Calculated properties

r²SCAN+rVV10 predicts that tetragonal Mg₅N₂TeF₂ [#139] has a calculated least direct gap of 2.25 eV.
r2SCAN meta-GGA predicts that trigonal LaGeAsO₆ [#149] has a bulk modulus of 167 GPa.
r2SCAN meta-GGA predicts that rhombohedral cesium dichloroiodate (CsICl₂) [#166] has a shear modulus of 6 GPa and a Young's modulus of 16 GPa.
r2SCAN meta-GGA predicts that orthorhombic Cs₂ZrSe₃ [#63] has a net magnetic moment of 0.0 μB/atom.
r²SCAN+rVV10 gives tetragonal BaThZn₄Si₄ [#123] a bulk modulus of 68 GPa.
r²SCAN+rVV10 predicts that MnSb2Se4 [C2/m] has a largest atomic moment of 4.36 μB, a magnetisation of 0.00 T and a lead of parallel spins over the best other order of -13 meV per magnetic atom.
r²SCAN+U gives monoclinic iron(II) diphosphate (Fe₂P₂O₇) [#14] a largest atomic moment of 3.45 μB, a magnetisation of 0.00 T and a lead of parallel spins over the best other order of -9 meV per magnetic atom.
DFT (PBE) predicts that orthorhombic ScFe₄Si₂ [#58] has a net magnetic moment of 0.0 μB/atom.
HSE06 hybrid DFT gives Ba3Tm2O6 [Cmcm] a volume of 18 Å³/atom.
a test of r²SCAN+U's magnetic order (no splitting calculated) gives NiSb2O6 [P42/mnm] a mean altermagnetic splitting in HSE06 of 0.000 eV.
r²SCAN+U gives rhombohedral K₂CuFeO₄ [#166] (remark: the magnetic order is undecided) a largest atomic moment of 4.04 μB, a magnetisation of 0.36 T and a lead of parallel spins over the best other order of -1 meV per magnetic atom.
PET-OMat, harmonic (on a structure that the potential relaxed and DFT didn't) predicts that monoclinic CsFeCrF₇ [#4] has a lowest optical phonon at Γ (negative if imaginary) by a learned potential of 27 cm⁻¹, a highest phonon at Γ without the LO shift by a learned potential of 599 cm⁻¹, a lowest phonon among the waves that double the cell (negative if imaginary) by a learned potential of 22 cm⁻¹, a most imaginary phonon (negative, or 0 if there is none) by a learned potential of 0 cm⁻¹, a top of the phonon spectrum by a learned potential of 630 cm⁻¹ and a mean phonon frequency by a learned potential of 256 cm⁻¹.
DFT (PBE) predicts that hexagonal RbEuGdF₆ [#174] has a density of 6.07 g/cm³, an energy above competing phases of 12 meV/atom, a cohesive energy of 5.15 eV/atom and a states at Fermi level of 2.43 per eV per atom.
r2SCAN meta-GGA predicts that monoclinic sodium hydroselenide (NaHSe) [#9] has a volume of 25 Å³/atom.
r²SCAN+rVV10 predicts that monoclinic HgAu₂Se₂ [#12] has a formation energy of -0.1 eV/atom.
PBE linear response gives half-Heusler MnPdSb (transition: Curie) a Curie-Weiss temperature by linear response of 937 K.
DFT (PBE) gives tetragonal LaIrGe [#129] a density of 10.02 g/cm³, an energy above competing phases of 38 meV/atom, a cohesive energy of 5.89 eV/atom and a states at Fermi level of 0.50 per eV per atom.
r2SCAN meta-GGA gives cubic LiCoPd₂ [#225] a net magnetic moment of 0.0 μB/atom.
HSEsol gives tetragonal AgBeP [#129] a volume of 15 Å³/atom.
r²SCAN+rVV10 predicts that trigonal LiTlTeCl₆ [#149] has a volume of 29 Å³/atom.
DFT (PBE) gives cubic HfCo₃ [#221] a net magnetic moment of 0.7 μB/atom. As measured, HfCo3 (C15, Fd-3m) has a saturation moment per atom of 0.09 μB.
r²SCAN+U gives Ba2BiCoO6 [C2] a volume of 15 Å³/atom.
r2SCAN meta-GGA predicts that monoclinic gallium(III) phosphate (GaPO₄) [#5] has a density of 2.69 g/cm³, an energy above competing phases of 28 meV/atom and a cohesive energy of 5.22 eV/atom. In the lab, GaPO4 (trigonal (quartz form), P3121) shows a density of 3.54 g/cm³ (X-ray density).
DFT (PBE) gives monoclinic HoHfTa₃C₅ [#8] a shear modulus of 189.5 GPa and a Young's modulus of 458 GPa.